DFT results

At the DD-RSH-CAM level, Te vacancy in Cu2MgSiTe3S in Cm (site 2a at 0.63 0 0.2) (remark: further charges may be stable) shows a (2+/1+) charge transition level above the VBM of 0.31 eV, a (2+/1+) charge transition level below the CBM of 1.66 eV, a (1+/0) charge transition level above the VBM of 0.41 eV and a (1+/0) charge transition level below the CBM of 1.56 eV.

According to r2SCAN with HSE06 band edges, F incorporated on the O sublattice in WO3 in P21/c (Wyckoff position 4e at (0.04, 0.54, 0.28)) (remark: further charges may be stable) has a (1+/0) charge transition level above the VBM of 3.07 eV.